First-principles data

LDA predicts that NbNi (P4/mmm) (remark: without LO-TO splitting) has a highest zone-center phonon of 246 cm-1.

MACE-MPA-0 (machine-learned potential) predicts that MgCdO₂ (R3m, #160) has a formation energy of -1.91 eV/atom.